[RPBE//r2SCAN+rVV10] 4H-SiC(000-1) with a full H monolayer on the surface C atoms, after 3.1 nm⁻² of the H have been replaced by Cl, reaction H(surface) + 1/2 Cl2(g) → Cl(surface) + 1/2 H2(g), 0.98 nm² cell (remark: r2SCAN+rVV10 missed its lab check on metals; on the hexagonally stacked one of this polytype's two terraces): cumulative average reaction energy up to this coverage, starting from zero = 0.08 eV
[rev-vdW-DF2//r2SCAN+rVV10] Rh(111) slab, initially bare, with O surface coverage of 5.4 atoms per square nanometre, reaction 1/2 O2(g) → O(surface), 0.75 nm² cell (remark: r2SCAN+rVV10 missed its lab check; r2SCAN+rVV10's magnetism here may be an artefact): cumulative average reaction energy up to this coverage, starting from zero = -2.08 eV, mean energy of reaction for raising the coverage from 4.0 per nm² to this value = -1.75 eV